With DFT-r2SCAN, we obtain for Al2O3 (R-3c) (corundum-type structure, in tension along [2-1-10], other stresses relaxed) an Al-O bond length (most elongated bond of this type) under a tensile strain of 0% of 1.855 Å, an Al-O bond length (most elongated bond of this type) under a tensile strain of 1% of 1.867 Å, an Al-O bond length (most elongated bond of this type) under a tensile strain of 2.5% of 1.886 Å, an Al-O bond length (most elongated bond of this type) under a tensile strain of 5% of 1.921 Å, an Al-O bond length (most elongated bond of this type) under a tensile strain of 7.5% of 1.962 Å and an Al-O bond length (most elongated bond of this type) under a tensile strain of 10% of 2.009 Å.